First-principles data

1. CuCo3TaTi (space group #160), substitutional hafnium impurity at the titanium site, on 1 of 4 sublattice sites: PET-OMAD-S (machine-learned potential) energy of substitution -0.1 eV
2. Ti2VMo5 (space group I4/mmm), Ta substituting for V, 1 in 4: BLYP (remark: doubtful: it includes the strain energy of another functional's geometry) energy of substitution -0.2 eV
3. zirconium tritelluride (space group #11), substitutional phosphorus impurity at the tellurium site (site 3 of 3), on 1 of 24 sublattice sites: DFT (LDA) energy of substitution 1.6 eV
4. Ca2PtSi (space group R3m), neutral Si-on-Pt antisite, 28-atom cell: DFT-r2SCAN electronic DOS in a window of about ±0.4 eV centered on the Fermi energy 0.592 states/eV per atom
5. Cr3MoNbC2 (space group #8): PET-OMat-S (machine-learned potential) vt (polycrystal) 3.724 km s⁻¹, Debye temperature from elastic constants 561.5 K
6. rocksalt strontium oxide (space group #225), substitutional cerium impurity at the strontium site, on 1 of 16 sublattice sites: DFT-PBEsol unit-cell edge length a 5.120 angstrom, mean distance between the dopant and its 6 nearest neighbours 2.434 angstrom, change in average atomic volume -0.786 %
7. Ti2HfN2 (space group #71): PBEsol+DMFT largest paramagnetic-state d-shell local moment at long times 0.084 Bohr magnetons, maximum instantaneous local moment of a d shell 1.505 Bohr magnetons, quasiparticle mass enhancement factor m*/mb 1.143
8. Co4N (space group Pm-3m), Cl substituting for N, 1 in 8: DFT-r2SCAN electronic DOS in a window of about ±0.4 eV centered on the Fermi energy 0.828 states/eV per atom, spin polarization around the Fermi energy -78.99 %, maximum local spin moment 2.093 Bohr magnetons
9. normal spinel magnesium aluminate: r2SCANh calculated largest eigenvalue gap in the neighborhood of the Fermi level 7.080 eV, calculated gap between the highest occupied and lowest unoccupied levels 7.080 eV
10. Zr2Hf (space group #191), neutral zirconium-on-hafnium antisite defect, 36-site supercell: DFT-r2SCAN average outward movement of the atoms coordinating the defect site 0.007 angstrom, largest host-atom relaxation distance 0.007 angstrom
11. RaSr2NiO5 (space group Immm): DFT-r2SCAN electronic DOS in a window of about ±0.4 eV centered on the Fermi energy 0.714 states/eV per atom, maximum local spin moment 0.268 Bohr magnetons
12. Ta4Rh, (110) film, about 10 Å thick ({310} on the underlying cubic axes), with V for the outermost Ta: DFT-r2SCAN calculated band gap 0.0 eV